First-principles data

amorphous InGaZnO4 (cooled at 270 K/ps), O atom (bonded to 1 In and 2 Zn; 3.61 Å from the defect) at interstitial H (charge -1; as a hydroxyl; nearest metals In at 2.7 Å, In at 2.8 Å, Ga at 3.2 Å, In at 3.5 Å and Zn at 3.5 Å)
functional: LAK on r²SCAN geometries
remark: such values missed their lab check; a learned potential made the glass; it may ionize in a larger cell; metals trap two of the electrons, and in HSE06 such forms are almost never as stable as charge +1
quadrupole coupling C_Q of ¹⁷O: 4.06 MHz

cleavage of adsorbed CCN into CN* and C* at the γ-TiAl(110) surface terminated by Al atoms
functional: harmonic transition-state theory on optB88-vdW//rev-vdW-DF2
remark: the same calculation in rev-vdW-DF2 missed its lab check on barriers
log10 of the forward rate constant in s⁻¹ (200 °C): 2.5
log10 of the forward rate constant in s⁻¹ (300 °C): 4.4
log10 of the forward rate constant in s⁻¹ (400 °C): 5.8
log10 of the backward rate constant in s⁻¹ (300 °C, per site at unit coverages): 4.6

amorphous In-Ga-O with In:Ga = 1:1, Ga atom (bonded to 6 O; 3.22 Å from the defect) at an O vacancy (charge +2; the missing O was bonded to 1 In and 2 Ga; nearest metals Ga at 1.8 Å, In at 2.3 Å, Ga at 2.7 Å, Ga at 2.8 Å and In at 3.2 Å)
functional: r2SCAN
remark: such values missed their lab check; a learned potential made the glass; includes a lasting rearrangement of the glass
quadrupole coupling C_Q of ⁷¹Ga: -10.8 MHz
field-gradient asymmetry η: 0.80

AlF3 adsorbed on the Rh(211) surface
functional: rev-vdW-DF2
zero-point energy change on adsorption: 0.01 eV
net Bader charge on the adsorbate: -0.07 e
work function change on adsorption (one adsorbate per 1.07 nm²): 0.48 eV
highest harmonic wavenumber of the adsorbate: 714 cm-1

TiN(100) (clean surface), reaction MoF6 → MoF5* + F* at a full inhibitor layer of acetic acid (bound by AcOH → C2H3O2* + ½ H2; 5.6 per nm²), 1.78 nm² supercell
functional: r²SCAN+rVV10
remark: not checked against measurements; from a constrained structure, not a true saddle; the inhibitors move aside, over an unknown barrier; the top may be a constrained point on the way into the layer
transition-state energy (relative to the separated reactants): -0.62 eV
shift of the transition-state energy by the inhibitor (inhibited less uninhibited surface, each at its best site): 3.95 eV

gas-phase dissociative ionization e⁻ + 2-C4F8 → CF3CFCCF3 + F⁺ + 2 e⁻, parent molecule: (E)-octafluoro-2-butene
functional: r²SCAN-D4//ωB97X-D3(BJ)
thermochemical threshold energy at 0 K: 22.45 eV

(NH2 + H)/Si(100)-(2×1) with one pair on every dimer and all pairs oriented alike along the row, band of the Si-H stretch of SiH bonded to three Si (3 modes per cell) at the reacting site after the step N-H* + HfCl4 → N-HfCl3* + HCl, cell area 1.2 nm²
functional: rev-vdW-DF2
remark: the product may have lower forms
mean length of the stretching bonds: 1.503 Å

the reaction Mo(CH2CHCH2)Cp(CO)2* → Mo(CH2CHCH)Cp(CO)2* + H* on Mo(110) precovered with 1.7 CH2CHCH2 per nm², 1.75 nm² cell
functional: optB88-vdW//rev-vdW-DF2
remark: the same calculation in rev-vdW-DF2 missed its lab check on clean surfaces' barriers; an adsorbed state may be short-lived
activation barrier from the adsorbed reactant: 0.49 eV

non-crystalline SiO2 with 4.1 surface OH per nm², reaction O-H* + O-GaEt2* → (O)2GaEt* + C2H6 (later ligand exchange; following O-H* + GaEt3 → O-GaEt2* + C2H6; the grafted Ga is bonded to one O and one OH of the surface), 1.45 nm² surface cell
functional: RPBE//r²SCAN+rVV10
remark: r2SCAN+rVV10 missed its lab check on barriers; one patch of a glass that a learned potential made
activation barrier: 1.15 eV
reverse barrier (from the adsorbed products): 1.76 eV

the gas-phase reaction In(NMe2)3 + NH3 → In(NH2)(NMe2)2 + HNMe2
functional: ωB97M-V//PBE0-D3(BJ)
remark: not checked against measurements; the saddle lies below the separated products; the reactants first form a complex; the barrier from the reactants' complex may be much higher
activation enthalpy at 298 K (one step, from separated reactants): -20.1 kJ/mol
Gibbs energy of activation at 298 K and 1 bar (one step, from separated reactants): 26 kJ/mol
Gibbs energy of activation at 500 K and 1 bar (one step, from separated reactants): 57 kJ/mol
Gibbs energy of activation at 700 K and 1 bar (one step, from separated reactants): 87 kJ/mol

amorphous indium gallium zinc oxide with an atomic ratio of In:Ga:Zn = 5:1:6, O atom (neighbours Zn at 1.91 Å (which has 4 O), In at 2.06 Å (5 O), In at 2.20 Å (6 O), Zn at 2.26 Å (5 O)), defect-free quenched configuration #2, spectral broadening 1 eV, measured ZnO peak used as the energy calibration standard
functional: LAK with a full core hole on r²SCAN geometries
remark: not checked against measurements; a learned potential made the glass
peak cross-section of the O K-edge absorption (1st of 3 peaks): 0.81 Mb
peak cross-section of the O K-edge absorption (2nd of 3 peaks): 0.70 Mb
peak cross-section of the O K-edge absorption (3rd of 3 peaks): 0.62 Mb

wz-GaN:Be,Sn with 8.33% Be and 8.33% Sn as percentages of all cation sites, zero stress, single Ga40Be4Sn4N48 SQS, monodomain state
functional: PBEsol
remark: not checked against measurements
elastic constant C11: 331 GPa
elastic constant C12: 122 GPa
elastic constant C13: 91 GPa
elastic constant C33: 360 GPa
elastic constant C44: 87 GPa

gaseous SiMe(vinyl), name: methyl(vinyl)silicon
functional: ωB97M-V//ωB97X-D3(BJ)
Si 3p share of the orbital emptied by vertical ionization: 49 %
Si 3s share of the orbital emptied by vertical ionization: 25 %
C 2p share of the orbital emptied by vertical ionization: 13 %
H 1s share of the orbital emptied by vertical ionization: 7 %
root-mean-square radius of the orbital emptied by vertical ionization: 1.7 Å

YAG (Y3Al5O12) (space group Ia-3d), P on Al's site, on the 24d site with 4 O neighbours at a mean 1.77 Å
functional: r2SCAN
distance from the P atom to its nearest neighbour, O (charge +2): 1.55 Å
displacement of the P atom from the lattice site (charge +2): 0.00 Å
distance from the P atom to its nearest neighbour, O (charge 0): 1.59 Å
displacement of the P atom from the lattice site (charge 0): 1.04 Å

amorphous Si3N4 surface with 4.3 NH2 nm⁻² and 4.3 NH nm⁻², reaction Mo(MeCp)(CO)2(NO) → Mo(MeCp)(CO)(NO)* + CO (Mo(MeCp)(CO)2(NO) = dicarbonyl(methylcyclopentadienyl)(nitrosyl)molybdenum) at a full inhibitor layer of acetylacetone (enol) (bound by Hacac + NH2* → C5H7O2* + NH3; 3.4 per nm²), less one molecule per cell,, 10 Pa gas pressure, 1.16 nm² cell
functional: transition-state theory on optB88-vdW//r²SCAN+rVV10
remark: not checked against measurements; an unconfirmed saddle; its edge-sharing tetrahedra may be unusually reactive; one patch of a glass that a learned potential made; the slab has a lower form; with estimated vibrations
log10 of the rate constant of the reaction from the adsorbed state in s⁻¹ (250 °C): -10.5

delta-AuSn (space group P63/mmc), (10-10) top surface, current along [-12-10], single crystal with fully diffuse surfaces
functional: r²SCAN + a Boltzmann size-effect model
remark: not checked against measurements; its bulk resistivity comes from a calculation that missed its lab check
thin-film resistivity at 295 K (5 nm thick): 19.8 μΩ cm
thin-film resistivity at 295 K (10 nm thick): 15.6 μΩ cm
thin-film resistivity at 295 K (20 nm thick): 13.3 μΩ cm

breaking of the Ge-Si bond in a cluster model of SiGe, Ge(OH)2F-SiH3, on reaction with HF in the aqueous phase, 3 additional explicit waters, etchant concentration 1 mol/L, direct mechanism with no adduct formation, alternative to the lowest-energy path located
functional: ωB97M-V/C-PCM//B3LYP-D4
remark: this method missed its lab check; ωB97M-V's barriers for Ge and SiGe are far above those from measured etch rates
Gibbs energy barrier at 25 °C (largest rise from the reactants or any minimum reached first): 201.2 kJ/mol

reaction Ru(EtCp)* + O* → Ru(cyclo[C(CH2CH2)CHCHCHCH])* + OH* on Ru(10-11)
functional: optB88-vdW//rev-vdW-DF2
remark: the same calculation in rev-vdW-DF2 missed its lab check
activation barrier from the separately adsorbed reactants: 1.62 eV

m-HfO2(-111)-supported Mn_6 cluster (bare support), lowest-energy 2D structure, lying flat
functional: r²SCAN+rVV10
remark: the flat form isn't level
shortest Mn-Mn distance within the cluster: 2.42 Å
shortest distance to a surface O atom: 1.97 Å
net Bader charge on the cluster: 1.29 e
net Hirshfeld spin moment on the cluster: 3.2 μB
adhesion energy against the free cluster frozen in this shape (positive if bound): 7.69 eV

gaseous NiOBr⁻, anion of: bromooxonickel
functional: ωB97M-V//ωB97X-D3(BJ)
ground-state spin multiplicity: 3

amorphous indium gallium zinc oxide with an atomic ratio of In:Ga:Zn = 5:1:3, O atom (bonded to 1 In, 2 Ga and 1 Zn; 2.89 Å from the defect) at an O vacancy (charge 0; the missing O was bonded to 1 Ga and 2 Zn; nearest metals Ga at 1.6 Å, Zn at 1.7 Å, Zn at 1.8 Å, In at 3.0 Å and Ga at 3.4 Å)
functional: LAK on r²SCAN geometries
remark: such values missed their lab check; a learned potential made the glass
quadrupole coupling C_Q of ¹⁷O: 3.15 MHz

one F atom replacing one O atom in amorphous In-Ga-Zn oxide (In:Ga:Zn atomic ratio 2:3:1), O site originally coordinated by Ga (1.83 Å) and two In (2.01 and 2.33 Å)
functional: r2SCAN
remark: a learned potential made the glass; not checked against measurements; one site in one model; the ion has left its site, so it's more like an interstitial near a neutral vacancy
transition level below conduction band (+1/-1): -0.14 eV

nitrided SiO2 on the 4H-SiC{0001} faces, O atom (bonded to 2 Si at 1.66 Å with an angle of 118°; 2.6 Å from the defect's centre; 0.9 Å into the amorphous SiO2 from the interface at the Si face (0001) of 4H-SiC) at an O vacancy (charge 0; 0.9 Å into the amorphous SiO2 from the interface at the Si face (0001) of 4H-SiC) in a stack
functional: HSE06
remark: one small model of the interface
intrinsic-atomic-orbital (IAO) charge of O (ground state): -0.89 e

B2H6/wurtzite ZnO(10-10) adsorption system, fluorinated surface with 11.9 fluorine atoms/nm², coverage 0.75 per nm², reacted: 1 of its B on 1 O, 1 of its H on 1 Zn, rearranged, and in the adsorbate 1 B-H bond opened, and in the surface 1 Zn-O bond opened and 1 Zn-O bond formed
functional: HSE06-D3//r²SCAN+rVV10
remark: not checked against measurements; the surface is metastable, as it has a lower form; other products may be lower
reactive adsorption energy from the gas (negative if exothermic): -0.37 eV